{"compound": "AgAu4Zn15", "space_group": "P4/mmm, no. 123", "method": "r²SCAN", "ε2^inter(0.5 eV)": 62, "ε2^inter(0.75 eV)": 44, "ε2^inter(1 eV)": 46, "ε2^inter(1.25 eV)": 36, "ε2^inter(1.5 eV)": 28, "ε2^inter(2 eV)": 14}
{"compound": "Mg4Mo2O9", "space_group": "C2/c", "method": "r2SCAN+U shifted to the HSE06 gap", "b-axis refractive index at 589 nm": 2.14, "refractive index for 589 nm light polarised at an angle of 28° to the a-axis": 2.25, "RI at 589 nm (29° from the c axis)": 2.46}
{"compound": "MgN4Ti3", "space_group": "Cmmm, no. 65", "method": "r²SCAN", "N_3d(EF) of Ti in states/(eV·Ti atom)": 0.68, "N_2p(EF) of N in states/(eV·N atom)": 0.093}
{"compound": "Ba2GaO6Ta", "space_group": "Fm-3m, no. 225", "method": "HSE06", "calculated band gap Eg [eV]": 5.52}
{"compound": "In2Ni3Te2", "space_group": "R-3m, no. 166", "method": "r²SCAN", "mean ε2 over 800–2500 nm (interband only, no Drude term)": 26}
{"compound": "As6Pt4Sr", "space_group": "C2/c, no. 15", "method": "r²SCAN", "ΔEf [eV atom⁻¹]": -0.77}
{"compound": "W4YZr", "space_group": "F-43m, no. 216", "method": "r²SCAN", "DOS at the Fermi level [per eV per atom]": 0.72}
{"compound": "Eu3H4O5", "space_group": "P-3m1, no. 164", "method": "r2SCAN+rVV10", "mean Bader charge on europium atoms [e]": 1.58, "mean Bader charge on oxygen atoms [e]": -1.38, "mean Bader charge on hydrogen atoms [e]": 0.54}